{"formula": "polar o-phase (Pca21) HfO2 (111) film with 5 layers of metal ions and vacuum on both sides", "case": "polar axis c, with 1 × (O replaced by N on the positive face and O replaced by F on the negative face) per 45 Å² cell", "xc": "one-shot HSE06 on r2SCAN+rVV10 orbitals and geometries", "remark": "not checked against measurements; the k-mesh can miss a band edge", "IE (positive polar face) [eV]": 7.19, "ionization energy of the negative polar surface [eV]": 7.57, "E_vac − E_CBM at the positive polar face [eV]": 1.73, "χ (P⁻ surface) [eV]": 2.10, "calculated band-gap energy (counting any surface states) [eV]": 5.46}
{"formula": "polar o-phase (Pca21) ZrO2 (101) film with 8 layers of metal ions and vacuum on both sides", "case": "polar axis c, with 1 × (Cl⁻ added on the positive face and H⁺ added on the negative face) per 37 Å² cell", "xc": "HSE06 on r2SCAN+rVV10 geometries", "remark": "this method missed its lab check; sensitive to the arrangement of H; the k-mesh can miss a band edge", "depth of the bulk valence band maximum below the vacuum level of the positive polar face [eV]": 8.02, "ionisation energy I from bulk Ev at the surface with negative bound charge [eV]": 6.78}
{"formula": "a free-standing (112) film of 12 cation layers cut from tetragonal (P42/nmc) Hf0.5Zr0.5O2", "case": "indexed on a 3.6 × 3.6 × 5.2 Å cell, Hf and Zr in alternate planes, bare", "xc": "one-shot HSE06 on r2SCAN+rVV10 orbitals and geometries", "remark": "this method missed its lab check; it may have no barrier to the lower form; only metastable; the k-mesh can miss a band edge", "bulk-referenced ionization potential (average of the two surfaces) [eV]": 7.96}
{"formula": "unsupported 9-cation-layer slab model of the rutile (P42/mnm) TiO2 (001) surface", "case": "bare", "xc": "r2SCAN+rVV10", "remark": "the same calculation in HSE06 missed its lab check; the k-mesh can miss a band edge", "bulk-referenced ionization potential (average of the two surfaces) [eV]": 5.86}
{"formula": "a free-standing (001) film of 11 cation layers cut from rutile (P42/mnm) SnO2", "case": "bare", "xc": "r2SCAN+rVV10", "remark": "not checked against measurements; the k-mesh can miss a band edge", "VBM depth below the mean vacuum level of the two faces [eV]": 6.64, "Eea averaged over the two sides [eV]": 5.46, "calculated band-gap energy (counting any surface states) [eV]": 1.19}